Calculated properties

With DFT-r2SCAN, we obtain for mullite-type AlBO4Pb a mean on site force constant (Pb) of 155 N/m, a mean on site force constant (Al) of 313 N/m, a mean on site force constant (B) of 621 N/m and a mean on site force constant (O) of 324 N/m.